DFT results

compound & space group & case & functional & remark & result \\
\hline
monoclinic Pd2SeS3 & P21, No. 4 & - & DFT (PBEsol) & - & lowest optical phonon at the zone centre (negative if imaginary) 27.64 cm⁻¹ \\
monoclinic La4GeAsS2 & P2/m, No. 10 & V_La^{0} defect (next to 1 As, 2 Ge and 3 S), cell size N_atoms = 32 & DFT (PBEsol) & - & density of states within about 0.4 eV of the Fermi level 0.386 states/eV per atom \\
tetragonal Zn4Pt5Fe(1 0 1) surface & P4/mmm, No. 123 & 11.1 Å thick film & HSE12 & doubtful: it includes the strain energy of another functional's geometry & surface energy 1.9 J/m² \\
orthorhombic Mo3WS6Se2 & Imm2, No. 44 & V_S^{0} defect (site 2 of 3), supercell size: 24 atoms, reference: pure elements & r2SCAN meta-GGA & doubtful: it includes the strain energy of another functional's geometry & formation energy 3.1 eV \\
tetragonal VO2(1 0 0) surface & I4/m, No. 87 & 5.0 Å thick film & SOGGA & doubtful: it includes the strain energy of another functional's geometry & surface energy 0.5 J/m² \\
trigonal PtZrS3Se & P3m1, No. 156 & Sb_S defect (site 3 of 3), on 1 of 12 sublattice sites & vdW-DF3-opt2 & - & substitution energy 2.7 eV \\
CoIn2 & I4/mcm & (101) surface, 4.2 Å film & r2SCAN meta-GGA & - & calculated band gap 0.2 eV \\
monoclinic Sn3VSSe7 & Pm, No. 6 & - & HSE06+D3(BJ) & doubtful: the run may have ended in a false, metastable or unconverged electronic or spin state & largest spin moment on one atom 1.473 μB \\
monoclinic Sn2InAu8(1 0 0) surface & C2/m, No. 12 & 7.4 Å thick film & r2SCAN meta-GGA & - & work function 4.5 eV \\
tetragonal Ag4SiO4(0 0 1) surface & P42/n, No. 86 & 7.0 Å thick film & HSE12s & - & calculated smallest direct gap 1.456 eV \\
monoclinic HfSeTe & C2/m, No. 12 & sheet, 1L nanosheet & DFT-LDA & - & calculated band gap 0.0 eV \\
hexagonal Al3RhIr2Hf3 & P-62m, No. 189 & - & MS-PBEl & - & density of states within about 0.2 eV of the Fermi level 0.470 states/eV per atom \\
Fe2LaSi & - & (11-20) film, film thickness ~8 Å, plane indexed on the ordered lattice, Mn replacing the outermost Fe atoms & r2SCAN meta-GGA & - & net magnetic moment 1.5 μB per atom \\
Ba2AuP & - & (110) film, about 8 Å thick (on the ordered crystal's own axes), with Bi for the outermost P & r2SCAN meta-GGA & doubtful: the gap is so narrow that the bands may be crossed or inverted & calculated band gap 0.1 eV \\
rhombohedral YSiO & R-3m, No. 166 & V_O^{0} defect, cell size N_atoms = 24 & MS2 & - & calculated widest gap near the Fermi level 0.592 eV; calculated gap between filled and empty levels 0.404 eV \\
orthorhombic TiSnAg2S4(0 1 0) surface & Pmn21, No. 31 & 13.1 Å thick film & MVS & - & electron affinity 4.3 eV \\
tetragonal MnRbCl2Br & I4/mcm, No. 140 & Br_Mn^{0} defect, cell size N_atoms = 40 & r2SCAN meta-GGA & doubtful & calculated gap between filled and empty levels 0.042 eV \\
CoNi3Cu4 & Cmm2 & neutral Cu vacancy (site 3 of 3), 32-atom cell, from the pure elements & r2SCAN+rVV10 & - & formation energy 1.5 eV \\
tetragonal CuNiZr4 & P4/mcc, No. 124 & Cu_Zr^{0} defect, cell size N_atoms = 24 & DFT-LDA & - & density of states within about 0.4 eV of the Fermi level 1.160 states/eV per atom \\
hexagonal MoZr2B6 & P6/mmm, No. 191 & - & DFT (PBEsol) & - & volume 10 Å³ per atom \\
SrRu2O6 & P-31m & - & HSE06 hybrid DFT & doubtful: it includes the strain energy of another functional's geometry & formation energy -1.3 eV per atom \\
CoTeO3 & Pnma & - & r2SCAN+rVV10 & not the ground state & largest spin moment on one atom 2.631 μB \\
trigonal Pt5SSe9 & P3m1, No. 156 & V_Se^{0} defect (site 2 of 9), cell size N_atoms = 60 & r2SCAN+D3(BJ) & - & density of states within about 0.4 eV of the Fermi level 0.221 states/eV per atom \\
hexagonal Bi2Ge3O9 & P63/m, No. 176 & Se_Ge defect, on 1 of 6 sublattice sites & evGW0@r2SCAN & - & calculated widest gap near the Fermi level 4.771 eV; calculated gap between filled and empty levels 4.771 eV \\
rhombohedral Al2PAs & R3, No. 146 & Ge_Al defect (site 3 of 4), on 1 of 16 sublattice sites & HSE06 hybrid DFT & doubtful: it includes the strain energy of another functional's geometry & substitution energy 1.6 eV \\
TaMoCo3Al7 & P1 & Pb substituting for Al (next to 10 Al, 1 Mo and 1 Ta), 1 in 21 & r2SCAN meta-GGA & - & density of states within about 0.4 eV of the Fermi level 0.662 states/eV per atom \\
tetragonal InRh2Pu2(1 0 0) surface & P4/mbm, No. 127 & 7.4 Å thick film & DFT (PBEsol) & - & mean distance to the nearest neighbour 2.703 Å; distance between the film's outermost nuclei 6.120 Å; shortest distance between two atoms 2.673 Å \\
monoclinic Cd2BaK2Te4 & C2/m, No. 12 & - & DFT (PBEsol) & - & volume 37 Å³ per atom \\
cubic AgPd4Sr & F-43m, No. 216 & V_Pd^{0} defect, cell size N_atoms = 24 & HSEsol & - & density of states within about 0.4 eV of the Fermi level 0.494 states/eV per atom \\
L12 FeNi3 & Pm-3m, No. 221 & Au_Ni defect, on 1 of 24 sublattice sites & SevenNet-0 (machine-learned potential) & - & substitution energy 0.7 eV \\
RbCuC2 & P42/mmc & neutral Cu vacancy, 32-atom cell & DFT (PBEsol) & - & calculated widest gap near the Fermi level 1.829 eV; calculated gap between filled and empty levels 0.000 eV \\
Mg2CdZn2O5 & Imm2 & Cu substituting for Zn (site 1 of 2), 1 in 10 & DD-r2SCANH & - & calculated widest gap near the Fermi level 3.484 eV; calculated gap between filled and empty levels 3.484 eV; net spin moment of the cell 1 μB; largest spin moment on one atom 0.828 μB \\